formula	space group	case	theory	E$_{vac}$ − E$_F$ [eV]
GdHg3	P63/mmc	(10-10) surface	DFT-PBEsol	3.99
AlCo$_3$Fe$_2$ (10$\bar{1}$2)	P$\bar{3}$m1	-	DFT (r2SCAN)	4.82